First-principles data

near-interface Ge dangling bond with two O and one Ge back-bonds at GeO2 on Ge(001) (model 2), 1.1 Å into the amorphous GeO2 from interface 1, total charge 0, reaction: Ge• + HCl → Ge-Cl + H
functional: RPBE
remark: one path at one site in one model; the released atom ends up bonded, not free; may include a change elsewhere in the stack; the start is hardly a minimum; not checked against measurements
forward activation energy: 0.00 eV